Simulation summary

amorphous InGaZnO4 with a low mass density of 5.53 g cm⁻³, In atom (neighbours O at 2.06, 2.07, 2.10, 2.16 and 2.21 Å; nearest metal Ga at 2.99 Å; 2.66 Å from the defect) at an O vacancy (charge +1; the missing O was bonded to 2 In, 1 Ga and 1 Zn; nearest metals Zn at 1.7 Å, Ga at 1.9 Å, In at 2.3 Å, In at 2.7 Å and Zn at 3.8 Å); LAK on r2SCAN geometries (remark: a learned potential made the glass; this form is never the stable one in HSE06); integrated s spin density within the atom's PAW sphere -0.003 electrons; l = 1 projected spin population in the atom's PAW augmentation sphere -0.003 electrons; d component of the site-projected spin magnetisation (PAW sphere) 0.004 electrons